Computed values

Formula	Symmetry	Functional	Result
rhombohedral ordered Ba0.5Ca0.5Au2Bi	R-3m	r²SCAN+rVV10	atomic volume 25.0 Å3/atom
orthorhombic Sr2Ga2Ge3	Cmcm	r2SCAN meta-GGA	average Bader volume of Sr 19.8 Å³; average Bader volume of Ga 21.2 Å³; average Bader volume of Ge 28.2 Å³